DFT results

PBEsol on HSE06 geometries run on hexagonal lanthanum oxide, oxygen divacancy, charge +1, spin 1/2, on the O site with 6 La at a mean 2.73 Å and the O site with 4 La at a mean 2.39 Å, about Cs symmetry, nucleus: La with 5 O at 2.32 to 2.77 Å, 4.09 Å from the atom with the most spin, mean of 2 alike (remark: hardly checked against measurements for such a metal; the orbital term is left out, and may be large; the isotropic part lacks core polarization) finished: isotropic part of the ¹³⁹La hyperfine tensor = 9.16 MHz, axial component T of the ¹³⁹La A-tensor (A∥ = a_iso + 2T) = 21.0 MHz